{"compound": "Sn4PSe3", "space_group": "I4/mmm", "system": "(100) surface, 8.7 Å film", "method": "HISS", "remark": "doubtful: it includes the strain energy of another functional's geometry", "surface energy [J/m²]": 0.2}
{"compound": "monoclinic ordered Cd0.2Hg0.2Zn0.6Te (010) surface", "space_group": "Cm, monoclinic", "system": "8.8 Å slab", "method": "DFT (PBEsol)", "surface energy [J/m²]": 0.3}